Computed values

CaC2-type yttrium dicarbide by DFT-PBE → net magnetic moment 0.00 μB per atom
orthorhombic barium dihydroxide (Ba(OH)2) (Pnma, no. 62) by r2SCAN+rVV10 → net magnetic moment 0.00 μB per atom
β-K2SO4-type dirubidium molybdate by DFT-r2SCAN → net magnetic moment 0.00 μB per atom
monoclinic AlAgP2S6 (C2, no. 5) by rev-vdW-DF2 → net magnetic moment 0.00 μB per atom
monoclinic InNiLa (C2/m, no. 12) by DFT-r2SCAN → net magnetic moment 0.00 μB per atom
triclinic Ag2Ni3Ge (P-1, no. 2) by DFT-r2SCAN → net magnetic moment 0.00 μB per atom
cubic IrEuP (P213, no. 198) by DFT-r2SCAN (remark: the magnetic order is undecided) → net magnetic moment 2.28 μB per atom
cubic InMg2Li (Fm-3m, no. 225) by DFT-r2SCAN → net magnetic moment 0.00 μB per atom
tetragonal Pt8NbTi (P-4m2, no. 115) by DFT-r2SCAN → net magnetic moment 0.00 μB per atom
antifluorite sodium monosulfide (Fm-3m, no. 225) by DFT-r2SCAN → net magnetic moment 0.00 μB per atom
monoclinic ScLuLa2O6 (C2/m, no. 12) by DFT-r2SCAN → net magnetic moment 0.00 μB per atom
orthorhombic SnInF3 (Pnma, no. 62) by optB86b-vdW → net magnetic moment 0.00 μB per atom
La3Cu4Ge4 (Immm) by DFT-PBEsol → net magnetic moment 0.00 μB per atom
tetragonal Pt2LuSi2 (P4/nmm, no. 129) by DFT-r2SCAN → net magnetic moment 0.00 μB per atom
trigonal Pt2OsHf (P-3m1, no. 164) by DFT-r2SCAN → net magnetic moment 0.00 μB per atom
Hf3In2N2 (R-3m) by DFT-r2SCAN → net magnetic moment 0.00 μB per atom
tetragonal BiLaO2Se (I4mm, no. 107) by r2SCAN+D4 → net magnetic moment 0.00 μB per atom
SC16 copper monochloride by DFT-r2SCAN → net magnetic moment 0.00 μB per atom
cubic SrRbCl3 by DFT-r2SCAN → net magnetic moment 0.00 μB per atom
trigonal Pb3Zn3TeO14P2 (P321, no. 150) by DFT-r2SCAN → net magnetic moment 0.00 μB per atom
tetragonal V5Sb4 (I4/m, no. 87) by DFT-r2SCAN → net magnetic moment 0.64 μB per atom
tetragonal ZnRa2N2 (I4/mmm, no. 139) by r2SCAN+rVV10 → net magnetic moment 0.00 μB per atom
Sr4Bi2O (I4/mmm) by r2SCAN+rVV10 → net magnetic moment 0.00 μB per atom
EuCuSeF (P4/nmm) by DFT-r2SCAN (remark: the magnetic order is undecided) → net magnetic moment 1.75 μB per atom